Computed values

We ran r2SCAN on the (11-20) surface of Cr2ZnC in R-3m (5.6 Å film) and found that its mean NN distance is 2.097 Å, its vertical distance between the film's topmost and bottommost nuclei is 4.377 Å and its minimum interatomic distance is 1.934 Å.
When ScNiSi₃ in Cmmm is calculated with PBEsol, the heat of formation is -0.71 eV per atom.
We ran HSE03 on Pt substituting for Pd in Ca2Pd2Cu in C2/m (1 in 12) and found that its electronic density of states near the Fermi level (within about 0.4 eV) is 0.295 states/eV per atom.
When the (111) facet of Hf₆In₂S in Fm-3m (film 15.8 angstroms in thickness) is calculated with PET-OMAD-S+D3(BJ) (machine-learned potential), the specific surface energy is 2.32 J/m^2.
We ran r²SCAN+D3(BJ) on a substitutional I impurity at the Se site (I_Se) (next to 2 Al and 1 As) in AlAsSe₃ in C2/m (1 of 18 replaced) and found that its lattice parameter a is 16.96 Å, its cell length b is 3.538 Å, its c is 10.47 Å, its mean dopant-site bond length (CN = 3) is 3.023 Å and its change in average atomic volume is 4.231 %.
When the (11-20) facet of Ag₄Cu₃Al in R3m (film 7.0 angstroms in thickness) is calculated with LDA, the electronic density of states near the Fermi level (within about 0.2 eV) is 0.281 states/eV per atom.
When the (010) surface of Y6P5As in C2/m (17.9 Å film) is calculated with LDA, the WF is 4.03 eV.
We ran r2SCAN on the (110) facet of Cs₅H₄Br in C2/m (film 13.0 angstroms in thickness) and found that its computed direct band gap is 2.701 eV.
When AuInSTe in Cm is calculated with PBEsol+D3(BJ), the electronic density of states near the Fermi level (within about 0.4 eV) is 0.348 states/eV per atom.
When a neutral Cr vacancy defect (Vac_Cr) in Cr₂RhN in P-6m2 (36-atom host supercell, chemical potentials taken from the elemental phases) is calculated with HSE06 (remark: doubtful: it includes the strain energy of another functional's geometry), the defect formation energy is 1.71 eV.
When the (010) facet of Cu₂O₃ (copper(III) oxide) in Fdd2 (film 5.9 angstroms in thickness) is calculated with LDA+U, the IP is 7.26 eV.
When the (110) facet of Sc₂MoMn in P4mm (film 4.3 angstroms in thickness) is calculated with HSE06, the computed band gap Eg is 0.00 eV.
When the (100) surface of Au2SnBi in Pmmn (11.0 Å film) is calculated with PET-OMAD-S (machine-learned potential), the specific surface energy is 0.69 J/m^2.
We ran r²SCAN+D3(BJ) on a neutral O interstitial defect (Oᵢ) in Ca₂PbI₆ in P-31m (27-atom supercell) and found that its largest displacement of a host atom is 0.874 Å.
When Sr₄Pt₂Cd₆AlGa₇ in I-42m is calculated with MS1 (remark: doubtful: it includes the strain energy of another functional's geometry), the E_mix (ref. Sr₂PtCd₃Ga₄ and Sr₂PtCd₃Al₄, both P-4m2) is 5.021 meV/atom.
We ran HSE06 on a substitutional vanadium impurity at the Nb site in NbSn₅ in Pmma (1 of 4 replaced) and found that its electronic density of states near the Fermi level (within about 0.4 eV) is 0.390 states/eV per atom.
When CoPdNi2 in P-6m2 is calculated with SevenNet-0 (machine-learned potential), the isotropic shear modulus μ (Hill approximation) is 61.14 GPa, the Hill Young's modulus EH is 166.1 GPa, the elastic modulus C11 is 286.2 GPa, the elastic modulus C12 is 184.2 GPa, the elastic modulus C13 is 110.6 GPa and the elastic modulus C33 is 374.0 GPa.
We ran LDA+SOC on the (311) surface of USi3 in Pm-3m (12.0 Å film) and found that its WF is 4.19 eV.
When In substituting for Zn (next to 2 Cu, 4 Ir and 6 Zn) in Ir2CuZn5 in I4/mmm (1 in 20) is calculated with vdW-DF-C09, the electronic density of states near the Fermi level (within about 0.4 eV) is 0.362 states/eV per atom.
When the (110) facet of LuTaO₄ (lutetium tantalate) in C2/m (film 11.3 angstroms in thickness) is calculated with HSEsol+SOC, the electron affinity (EA) is 1.98 eV.
When the (11-20) facet of Pt₂CuIn₄ in R-3m (film 4.3 angstroms in thickness) is calculated with MACE-MPA-0 (machine-learned potential), the specific surface energy is 0.69 J/m^2.
We ran HSE06 on BaCaSn in Pnma and found that its computed band gap Eg is 0.63 eV.
We ran rMS-RPBEl on the (100) facet of Hg₂SiS₄ in I-42m (film 8.7 angstroms in thickness) and found that its IP is 6.24 eV.
When YFeGe in I4/mmm is calculated with r2SCAN, the net magnetic moment μ is 0.47 μB/atom.